First-principles data

In2GaAs3 (No. 186), (0001) in-plane biaxial strain of -0.5% | PET-MAD-S 1.6 (machine-learned potential) | E_strain 0.475 meV atom⁻¹ | direction-averaged in-plane stress σip (positive for tension) -0.603 GPa
Zn2In2O5 (P63/mmc), +1% biaxial strain in the (0001) plane | MACE-MPA-0 (machine-learned potential) | E_strain 2.289 meV atom⁻¹ | direction-averaged in-plane stress σip (positive for tension) 2.652 GPa
ZrSeTe (No. 187), [11-20] axis strained uniaxially by -1% | DFT (LDA) | E_strain 0.307 meV atom⁻¹ | uniaxial tensile stress (negative in compression) -0.337 GPa
WC-type TaAs, (0001) in-plane biaxial strain of -3% | PET-MAD-S 1.6 (machine-learned potential) | E_strain 24.55 meV atom⁻¹ | direction-averaged in-plane stress σip (positive for tension) -8.083 GPa
Fe3PtNi3 (No. 160), (0001) plane strained biaxially by +2.4%, remaining dimensions unchanged | DFT-PBE (remark: doubtful) | E_strain 17.76 meV atom⁻¹
PdNi3 (No. 65), [001] axis strained uniaxially by +0.5% | MACE-MPA-0 (machine-learned potential) | E_strain 0.205 meV atom⁻¹ | uniaxial tensile stress (negative in compression) 1.069 GPa
Pb4Zr2Sb2O13 (Imm2), -3.6% uniaxial strain along [100], other dimensions held | DFT (r2SCAN) | E_strain 17.11 meV atom⁻¹ | uniaxial tensile stress (negative in compression) -10.45 GPa
cubic perovskite CsHgF3 (No. 221), (001) plane strained biaxially by +2%, remaining dimensions unchanged | PET-MAD-S 1.6 (machine-learned potential) | E_strain 5.915 meV atom⁻¹ | direction-averaged in-plane stress σip (positive for tension) 2.319 GPa
ordered Sn0.5Ge2.5N4 (No. 166), (11-20) plane strained biaxially by -2.4%, remaining dimensions unchanged | DFT (r2SCAN) | E_strain 25.10 meV atom⁻¹ | direction-averaged in-plane stress σip (positive for tension) -16.04 GPa
rock salt BaSe (No. 225), (001) in-plane biaxial strain of +1.5% | DFT-PBE | E_strain 3.981 meV atom⁻¹ | direction-averaged in-plane stress σip (positive for tension) 1.222 GPa
TaNbO5 (No. 31), [010] axis strained uniaxially by +1% | DFT (LDA) | E_strain 1.319 meV atom⁻¹ | uniaxial tensile stress (negative in compression) 3.285 GPa
RbAuSe (No. 63), [001], [010] shear strain component = +4.5% | PET-OMAD-S (machine-learned potential) | E_strain 2.462 meV atom⁻¹ | stress in shear 0.556 GPa